DFT-PBEsol predicts that the (110) surface of Co2GaAl in P4/mmm (8.0 Å film) has a workfunction of 4.95 eV.